At the DFT (r2SCAN) level, the neutral C vacancy (site 1 of 6) in Ta₃Nb₂TiC₆ in P1, no. 1 (24-atom cell, from the pure elements) shows a formation energy of 0.6 eV.

According to vdW-DF-cx, the neutral Bi vacancy in Sc₂Cu₂Bi in P4/mbm, no. 127 (30-atom cell, from the pure elements) (remark: doubtful: it includes the strain energy of another functional's geometry) has a formation energy of 2.9 eV.

According to hybrid DFT (HSE06), a neutral La antisite on the Mg site in Mg₃La₃PdAu₂ in P31m, no. 157 (54-atom cell, from the pure elements) (remark: doubtful: it includes the strain energy of another functional's geometry) has a formation energy of 0.7 eV.

At the DFT (LDA) level, the neutral Cu vacancy (8-fold site) in MgLa₂Cu₃Zn₄ in P-4m2, no. 115 (30-atom cell, from the pure elements) (remark: doubtful: it includes the strain energy of another functional's geometry) shows a formation energy of 0.7 eV.

According to DFT (r2SCAN), a neutral Ni antisite on the Pd site in FePtPdNi in I-4m2, no. 119 (32-atom cell, from the pure elements) has a formation energy of 0.0 eV.

According to DFT-PBEsol, the neutral Sr vacancy in Ba₈Sr₆Ir in R-3, no. 148 (30-atom cell, from the pure elements) has a formation energy of 1.0 eV.

At the DFT (r2SCAN) level, a neutral Cu vacancy in V6RhCu in Pm-3 (32-atom cell, from the pure elements) shows a formation energy of 3.0 eV.

According to DFT (r2SCAN), the neutral Sn vacancy (next to 4 Si) in Sn₂GeSi₉ in P1, no. 1 (24-atom cell, from the pure elements) (remark: doubtful) has a formation energy of 3.2 eV.

At the rVV10 level, the neutral Sb vacancy (next to 2 S and 4 Te) in Sb₆S₂Te₇ in P-1, no. 2 (30-atom cell, from the pure elements) (remark: doubtful) shows a formation energy of 1.2 eV.

At the DFT (r2SCAN) level, the neutral Nb vacancy (next to 8 Nb) in Nb₃Rh in P4/mmm, no. 123 (32-atom cell, Nb-rich) shows a formation energy of 2.3 eV.

At the optB88-vdW level, a neutral Ni vacancy (12-fold site) in MgNi3 in P-4m2 (24-atom cell, Mg-rich) (remark: doubtful: it includes the strain energy of another functional's geometry) shows a formation energy of 0.8 eV.

At the BLYP level, a neutral Hf vacancy (next to 3 C and 3 N) in Hf3ZrC2N2 in C2/m (32-atom cell, from the pure elements) (remark: doubtful: it includes the strain energy of another functional's geometry) shows a formation energy of 4.0 eV.

At the DFT (LDA) level, a neutral Hf-on-Sn antisite (site 1 of 2) in HfSnS4 in P3m1 (48-atom cell, from the pure elements) (remark: doubtful: it includes the strain energy of another functional's geometry) shows a formation energy of -2.9 eV.

At the optPBE-vdW level, a neutral Ru antisite on the Ni site in BaNiRuGe₂ in I-4m2, no. 119 (25-atom cell, from the pure elements) (remark: doubtful: it includes the strain energy of another functional's geometry) shows a formation energy of 0.4 eV.

At the rVV10 level, a neutral Hf vacancy (site 4 of 4) in Hf4S5Te3 in Pm (24-atom cell, from the pure elements) shows a formation energy of 4.5 eV.

According to hybrid DFT (HSE06), a neutral Pd antisite on the Cu site (site 2 of 3) in Sr₂PdCu₄Sb₃ in P-4m2, no. 115 (30-atom cell, from the pure elements) (remark: doubtful: it includes the strain energy of another functional's geometry) has a formation energy of -0.7 eV.

According to r2SCAN+D4, a neutral S-on-C antisite in Na2CS3 in C2/c (36-atom cell, from the pure elements) has a formation energy of -0.2 eV.

According to hybrid DFT (HSE06), the neutral O vacancy in lunar caustic (AgNO₃) in R-3c, no. 167 (30-atom cell, from the pure elements) has a formation energy of 1.2 eV.

At the r2SCAN+SOC level, a neutral Rh antisite on the Ru site in RuRhAl₁₂ in Amm2, no. 38 (56-atom cell, from the pure elements) (remark: doubtful: it includes the strain energy of another functional's geometry) shows a formation energy of 0.0 eV.

At the r2SCAN+SOC level, the neutral Ga vacancy (next to 8 Ga and 4 Sc) in ScHfGa₆ in P4/mmm, no. 123 (32-atom cell, from the pure elements) (remark: doubtful: it includes the strain energy of another functional's geometry) shows a formation energy of 0.6 eV.

According to vdW-DF2, neutral interstitial N in TaMnNi₁₄ in P4/mmm, no. 123 (32-atom cell, from the pure elements) (remark: doubtful: it includes the strain energy of another functional's geometry) has a formation energy of 1.7 eV.

According to MACE-MPA-0 (machine-learned potential), the neutral Al vacancy (8-fold site) in NbNi₂Al₃ in P4/mmm, no. 123 (24-atom cell, from the pure elements) has a formation energy of 2.5 eV.

According to DFT (LDA), the neutral Si vacancy in ScNb₂Si₂ in P4/mbm, no. 127 (30-atom cell, from the pure elements) (remark: doubtful: it includes the strain energy of another functional's geometry) has a formation energy of 4.1 eV.

According to r2SCAN+SOC, a neutral F interstitial in Cd6Se5Te in Pmm2 (24-atom cell, from the pure elements) has a formation energy of -2.1 eV.